{"compound": "dissociative attachment process e + SiFCl2Br → F⁻ + SiCl2Br in the gas phase", "method": "CCSD(T)//ωB97X-D3(BJ)", "remark": "not checked against measurements", "thermochemical threshold energy at 0 K [eV]": 3.25}
{"compound": "gas-phase dissociative ionization e⁻ + Cu(acac)(CNMe) → Cu(CNMe) + acac⁺ (rearranged) + 2 e⁻", "system": "CNMe: methyl isocyanide, acac: acetylacetonato", "method": "B2GP-PLYP-D3(BJ)//ωB97X-D3(BJ)", "remark": "not checked against measurements", "thermochemical threshold energy at 0 K [eV]": 12.99}
{"compound": "dissociative attachment process e + GeHFCl2 → Cl⁻ + GeHFCl in the gas phase", "method": "r2SCAN-D4//ωB97X-D3(BJ)", "remark": "not checked against measurements", "thermochemical threshold energy at 0 K [eV]": 0.40}
{"compound": "gas-phase ion-pair formation e⁻ + ZnEt(NMe2) → Zn(NMe2)⁻ + C2H5⁺ + e⁻", "method": "CCSD(T)//ωB97X-D3(BJ)", "remark": "not checked against measurements", "thermochemical threshold energy at 0 K [eV]": 9.78}